Simulation summary

[HSE06 ΔSCF on r2SCAN+rVV10 geometries] clean α-Al2O3(0001) slab, surface Al atom (bonded to 3 O, and to C of the adsorbate; 0.7 Å above the adsorbate-free surface's top heavy atom) beside reacted SiMe3(OH) (split into C2H7OSi (on Al and O) and CH3 (on Al)), adsorption density 0.73 nm⁻² (remark: its lab check passed, but had no case like this; other products may be lower): Al 2p3/2 core-level shift with respect to the substrate line = -0.64 eV
[PBEsol ΔSCF on r2SCAN+rVV10 geometries] bare RuAl(110), surface Al atom (bonded to 6 Ru and 2 Al, and to O of the adsorbate; level with the adsorbate-free surface's top heavy atom; one of 2 alike) beside reacted RuO4 (split into O2Ru (on Al and Ru) and 2 × O (on Al and Ru)), coverage 1.00 per nm² (remark: its lab check passed, but had no case like this; other products may be lower): Al 2p3/2 core-level shift with respect to the substrate line = 0.36 eV